Calculated properties

| crystal | space group | case | functional | result |
|---|---|---|---|---|
| Na2Mn(CO3)(PO4) | P2_1/m | - | r2SCAN+U | average Bader volume of Na 8.5 Å3; average Bader volume of Mn 8.4 Å3; average Bader volume of C 3.4 Å3; average Bader volume of P 2.8 Å3; average Bader volume of O 16.2 Å3 |
| Cr2MnSi6 | C222 | - | r²SCAN | Fermi-level density of states 0.27 per eV per atom |
| Pt2AlSi | P4mm | - | r²SCAN | resistivity–mean free path product along the worst axis 15.4 ×10⁻¹⁶ Ω m² |
| CaGa2O4 | Pbcm | - | r2SCAN + SOC | SOC-corrected r2SCAN band gap 3.22 eV |
| C16H17NO5S | P-1 | - | r2SCAN+rVV10 | mean Bader charge on carbon atoms 0.30 e; mean Bader charge on hydrogen atoms 0.06 e; mean Bader charge on oxygen atoms -1.20 e; mean Bader charge on nitrogen atoms -1.22 e; mean Bader charge on sulfur atoms 1.43 e |
| Ca6IrAu | P-31c | 193Ir Mössbauer spectrum | r²SCAN | Ir isomer shift relative to Ir metal 2.88 mm/s |
| C8H12HgN2S2 | C2/c | - | r2SCAN+rVV10 | K0 16 GPa |
| YScS2 | R3m | - | r²SCAN | reflection dip wavelength λ_dip 410 nm; reflectance at the dip 11 % |
| Fe2IrSi | P4mm | - | r²SCAN | EFG Vzz (Si) -1.46 ×10²¹ V/m²; ηQ(Si) 0.00 |
| Y2Co2Zn | Immm | - | r²SCAN | yttrium site moment -0.11 μ_B; cobalt site moment 1.43 μ_B |
| Ta6RhSn | Pm-3 | - | r²SCAN | optical reflectivity R at 450 nm 58 %; optical reflectivity R at 550 nm 65 %; optical reflectivity R at 633 nm 69 %; optical reflectivity R at 650 nm 69 % |
| ScMg3Au2 | Pmc2_1 | - | r²SCAN | electron occupation of the 3d subshell per scandium atom 2.0; Sc 3d-band center vs. EF (occupied states) -1.91 eV; electron occupation of the 5d subshell per gold atom 9.7; Au 5d-band center vs. EF (occupied states) -5.27 eV |